First-principles data

Compound & System & Theory & Smallest Y–H separation [Å] & Smallest Y–C separation [Å] \\
\hline
gaseous YH(tBu)2⁻ & doublet, rearranged, anion of: bis(tert-butyl)hydridoyttrium & ωB97X-D3(BJ) & 2.065 & 2.364 \\